Calculated properties

* Cd4Se3Te (Cm), +2.4% biaxial strain in the (100) plane, other dimensions held: HSE06@PBE computed smallest direct gap 1.032 eV
* GaAlBi2 (Fdd2): HLE16 reflectance at 589 nm 42.74 %, refractive index at 589 nm 3.151, extinction coefficient at 589 nm 2.187, refractive index at 193 nm 0.817, extinction coefficient at 193 nm 1.895
* hexagonal barium titanium selenide, +1% uniaxial strain along [0001]: r²SCAN volume 26 Å³/atom
* Al2Ga3P4Sb (R3m), -2.25% biaxial strain in the (11-20) plane: HSE computed smallest direct gap 0.586 eV